With HSE06, we obtain for ScZnCoGa (F-43m) a bulk modulus of 123 GPa.

Calculations on CuAl$_5$ (C2/m) with EAM (force field) yield a bulk modulus of 95 GPa.

Calculations on ScPb$_2$TaO$_6$ (Amm2) with PET-MAD-S 1.6+D3(BJ) (machine-learned potential) yield a bulk modulus of 120 GPa.

Calculations on CsTaOBr2Cl2 (C2) with SevenNet-0 (machine-learned potential) yield a bulk modulus of 11 GPa.